{"compound": "amorphous In-Ga-O with In:Ga = 1:2", "system": "O atom (bonded to 3 Ga; 3.31 Å from the defect) at an O vacancy holding two H (charge +2; as one H on metal and a hydroxyl; the missing O was bonded to 2 In and 1 Ga; nearest metals Ga at 1.9 Å, In at 2.3 Å, In at 2.4 Å, In at 3.4 Å and Ga at 3.5 Å)", "method": "r²SCAN", "remark": "not checked against measurements; a learned potential made the glass; includes a lasting rearrangement of the glass; without the cell's charged background, about 0.2 eV higher per unit of positive charge; with the core hole its sign may differ", "initial-state O 1s binding-energy shift (relative to its element's mean in the defect-free film) [eV]": -0.28, "initial-state O 1s binding-energy shift (relative to the same atom without the defect) [eV]": -0.05}
{"compound": "amorphous In-Ga-Zn oxide (In:Ga:Zn = 1:4:1)", "system": "O atom (bonded to 3 Ga; 3.04 Å from the defect) at an O vacancy holding one H (charge +1; as H on metal; the missing O was bonded to 1 In and 3 Ga; nearest metals Ga at 1.9 Å, Ga at 2.1 Å, Ga at 2.5 Å, In at 2.5 Å and Ga at 3.2 Å)", "method": "r²SCAN", "remark": "not checked against measurements; a learned potential made the glass; without the cell's charged background, about 0.2 eV higher per unit of positive charge; with the core hole its sign may differ", "initial-state O 1s binding-energy shift (relative to its element's mean in the defect-free film) [eV]": 0.74, "initial-state O 1s binding-energy shift (relative to the same atom without the defect) [eV]": 0.24}
{"compound": "amorphous In-Zn oxide (In:Zn = 5:1)", "system": "O atom (bonded to 4 In; 2.78 Å from the defect) at an O vacancy holding two H (charge +2; as one H on metal and a hydroxyl; the missing O was bonded to 3 In; nearest metals In at 2.0 Å, In at 2.1 Å, In at 2.3 Å, Zn at 3.4 Å and In at 3.6 Å)", "method": "r²SCAN", "remark": "not checked against measurements; a learned potential made the glass; without the cell's charged background, about 0.2 eV higher per unit of positive charge; with the core hole its sign may differ", "initial-state O 1s binding-energy shift (relative to its element's mean in the defect-free film) [eV]": 0.49, "initial-state O 1s binding-energy shift (relative to the same atom without the defect) [eV]": 0.60}
{"compound": "amorphous In-Zn-O with In:Zn = 2:1", "system": "O atom (bonded to 2 In and 1 Zn; 3.59 Å from the defect) at an O vacancy with one H 4.4 Å away (charge -1; as H on metal; the missing O was bonded to 2 In and 2 Zn; the metals nearest to the vacant site are In at 1.8 Å, In at 2.0 Å, Zn at 2.2 Å, Zn at 3.2 Å and In at 3.5 Å)", "method": "r²SCAN", "remark": "not checked against measurements; a learned potential made the glass; the structure isn't a minimum in HSE06; it may ionize in a larger cell; metals trap two of the electrons, and in HSE06 such forms are almost never as stable as charge +1; without the cell's charged background, about 0.2 eV higher per unit of positive charge; with the core hole its sign may differ", "initial-state O 1s binding-energy shift (relative to its element's mean in the defect-free film) [eV]": -0.21, "initial-state O 1s binding-energy shift (relative to the same atom without the defect) [eV]": -0.09}
{"compound": "amorphous In-Ga-O with In:Ga = 1:5", "system": "O atom (bonded to 3 Ga; 3.16 Å from the defect) at an O vacancy (charge 0; the missing O was bonded to 1 In and 2 Ga; nearest metals Ga at 1.4 Å, In at 2.0 Å, Ga at 2.7 Å, Ga at 2.9 Å and Ga at 3.3 Å)", "method": "r²SCAN", "remark": "not checked against measurements; a learned potential made the glass; with the core hole its sign may differ", "initial-state O 1s binding-energy shift (relative to its element's mean in the defect-free film) [eV]": 0.49, "initial-state O 1s binding-energy shift (relative to the same atom without the defect) [eV]": 0.52}
{"compound": "amorphous Ga2O3", "system": "O atom (neighbours Ga at 1.83 Å (which has 5 O), Ga at 1.89 Å (4 O), Ga at 1.94 Å (5 O); 3.16 Å from the defect) at an O vacancy holding one H (charge +1; as H on metal; the missing O was bonded to 3 Ga; nearest metals Ga at 1.7 Å, Ga at 2.1 Å, Ga at 2.3 Å, Ga at 3.3 Å and Ga at 3.3 Å)", "method": "r²SCAN", "remark": "not checked against measurements; a learned potential made the glass; without the cell's charged background, about 0.2 eV higher per unit of positive charge; with the core hole its sign may differ", "initial-state O 1s binding-energy shift (relative to its element's mean in the defect-free film) [eV]": -0.28, "initial-state O 1s binding-energy shift (relative to the same atom without the defect) [eV]": -0.77}
{"compound": "amorphous In-Ga-Zn oxide (In:Ga:Zn = 3:1:1)", "system": "O atom (bonded to 2 In and 1 Zn; 3.31 Å from the defect) at an O vacancy (charge 0; the missing O was bonded to 2 In and 1 Ga; nearest metals In at 1.4 Å, Ga at 1.8 Å, In at 2.9 Å, In at 3.3 Å and Zn at 3.5 Å)", "method": "r²SCAN", "remark": "not checked against measurements; a learned potential made the glass; includes a lasting rearrangement of the glass; with the core hole its sign may differ", "initial-state O 1s binding-energy shift (relative to its element's mean in the defect-free film) [eV]": -0.13, "initial-state O 1s binding-energy shift (relative to the same atom without the defect) [eV]": 0.21}
{"compound": "a-InGaZnO (In:Ga:Zn = 5:1:6)", "system": "O atom (of a hydroxyl; neighbours Zn at 2.02 Å (which has 4 O), In at 2.12 Å (5 O), In at 2.37 Å (6 O); H at 0.972 Å; 0.97 Å from the defect) at two interstitial H from a split H2 (charge 0; as one H on metal and a hydroxyl; the metals nearest to either H are Zn at 1.7 Å, Zn at 1.8 Å, In at 2.7 Å, Zn at 2.7 Å and Zn at 2.7 Å)", "method": "r²SCAN", "remark": "not checked against measurements; a learned potential made the glass; with the core hole its sign may differ", "initial-state O 1s binding-energy shift (relative to its element's mean in the defect-free film) [eV]": 1.16, "initial-state O 1s binding-energy shift (relative to the same atom without the defect) [eV]": 1.81}
{"compound": "amorphous In-Zn-O with In:Zn = 1:2", "system": "O atom (bonded to 1 In and 3 Zn; 3.23 Å from the defect) at an O vacancy (charge 0; the missing O was bonded to 1 In and 3 Zn; nearest metals Zn at 1.5 Å, Zn at 1.7 Å, Zn at 1.8 Å, In at 2.8 Å and In at 2.9 Å)", "method": "r²SCAN", "remark": "not checked against measurements; a learned potential made the glass; with the core hole its sign may differ", "initial-state O 1s binding-energy shift (relative to its element's mean in the defect-free film) [eV]": -0.15, "initial-state O 1s binding-energy shift (relative to the same atom without the defect) [eV]": -0.10}
{"compound": "amorphous In-Ga-Zn oxide (In:Ga:Zn = 5:1:3)", "system": "O atom (bonded to 1 In and 3 Zn; 2.42 Å from the defect) at an O vacancy holding two H (charge 0; as two H on metals; the missing O was bonded to 2 In, 1 Ga and 1 Zn; nearest metals Zn at 2.1 Å, Ga at 2.1 Å, In at 2.2 Å, In at 2.3 Å and In at 3.4 Å)", "method": "r²SCAN", "remark": "not checked against measurements; a learned potential made the glass; with the core hole its sign may differ", "initial-state O 1s binding-energy shift (relative to its element's mean in the defect-free film) [eV]": 0.01, "initial-state O 1s binding-energy shift (relative to the same atom without the defect) [eV]": -0.14}
{"compound": "amorphous Ga-Zn oxide (Ga:Zn = 1:5)", "system": "O atom (bonded to 4 Zn; 3.22 Å from the defect) at an O vacancy (charge 0; the missing O was bonded to 1 Ga and 3 Zn; nearest metals Zn at 1.5 Å, Zn at 1.6 Å, Zn at 1.6 Å, Ga at 2.6 Å and Zn at 3.2 Å)", "method": "r²SCAN", "remark": "not checked against measurements; a learned potential made the glass; with the core hole its sign may differ", "initial-state O 1s binding-energy shift (relative to its element's mean in the defect-free film) [eV]": -0.14, "initial-state O 1s binding-energy shift (relative to the same atom without the defect) [eV]": -0.18}
{"compound": "a-InGaZnO (In:Ga:Zn = 2:3:1)", "system": "O atom (bonded to 2 In and 1 Ga; 3.30 Å from the defect) at an O vacancy holding one H (charge -1; as H on metal; the missing O was bonded to 3 In and 1 Ga; nearest metals Ga at 2.0 Å, In at 2.3 Å, In at 2.3 Å, In at 2.4 Å and Ga at 2.8 Å)", "method": "r²SCAN", "remark": "not checked against measurements; a learned potential made the glass; it may ionize in a larger cell; metals trap two of the electrons, and in HSE06 such forms are almost never as stable as charge +1; includes a lasting rearrangement of the glass; without the cell's charged background, about 0.2 eV higher per unit of positive charge; with the core hole its sign may differ", "initial-state O 1s binding-energy shift (relative to its element's mean in the defect-free film) [eV]": -0.42, "initial-state O 1s binding-energy shift (relative to the same atom without the defect) [eV]": -0.28}
{"compound": "a-InGaZnO4 (low density, 4.75 g/cc)", "system": "O atom (bonded to 2 In and 1 Ga; to 2 In and 1 Zn without the defect; 2.35 Å from the defect) at an O vacancy with one H 4.3 Å away (charge +1; as H on metal; the missing O was bonded to 2 In and 1 Ga; the metals nearest to the vacant site are Ga at 1.9 Å, In at 2.4 Å, In at 2.9 Å, Zn at 3.3 Å and Zn at 4.0 Å)", "method": "r²SCAN", "remark": "not checked against measurements; a learned potential made the glass; without the cell's charged background, about 0.2 eV higher per unit of positive charge; with the core hole its sign may differ", "initial-state O 1s binding-energy shift (relative to its element's mean in the defect-free film) [eV]": 0.24, "initial-state O 1s binding-energy shift (relative to the same atom without the defect) [eV]": 0.21}
{"compound": "amorphous In-Ga-O with In:Ga = 3:1", "system": "O atom (bonded to 4 In; 3.04 Å from the defect) at an O vacancy holding one H (charge +1; as H on metal; the missing O was bonded to 4 In; nearest metals In at 1.9 Å, In at 2.3 Å, In at 2.6 Å, In at 2.8 Å and In at 3.3 Å)", "method": "r²SCAN", "remark": "not checked against measurements; a learned potential made the glass; without the cell's charged background, about 0.2 eV higher per unit of positive charge; with the core hole its sign may differ", "initial-state O 1s binding-energy shift (relative to its element's mean in the defect-free film) [eV]": -0.23, "initial-state O 1s binding-energy shift (relative to the same atom without the defect) [eV]": -0.04}
{"compound": "amorphous Ga-Zn oxide (Ga:Zn = 2:1)", "system": "O atom (bonded to 2 Ga and 1 Zn; 1.60 Å from the defect) at interstitial H (charge +1; as a hydroxyl; nearest metals Ga at 2.3 Å, Zn at 2.4 Å, Ga at 2.5 Å, Ga at 2.5 Å and Zn at 2.6 Å)", "method": "r²SCAN", "remark": "not checked against measurements; a learned potential made the glass; without the cell's charged background, about 0.2 eV higher per unit of positive charge; with the core hole its sign may differ", "initial-state O 1s binding-energy shift (relative to its element's mean in the defect-free film) [eV]": 0.06, "initial-state O 1s binding-energy shift (relative to the same atom without the defect) [eV]": 0.31}
{"compound": "amorphous Ga-Zn-O with Ga:Zn = 1:1", "system": "O atom (bonded to 1 Ga and 3 Zn; 2.83 Å from the defect) at an O vacancy holding two H (charge +2; as one H on metal and a hydroxyl; the missing O was bonded to 2 Ga and 1 Zn; nearest metals Ga at 1.5 Å, Zn at 2.4 Å, Ga at 2.5 Å, Zn at 3.1 Å and Zn at 3.3 Å)", "method": "r²SCAN", "remark": "not checked against measurements; a learned potential made the glass; without the cell's charged background, about 0.2 eV higher per unit of positive charge; with the core hole its sign may differ", "initial-state O 1s binding-energy shift (relative to its element's mean in the defect-free film) [eV]": 0.56, "initial-state O 1s binding-energy shift (relative to the same atom without the defect) [eV]": 0.17}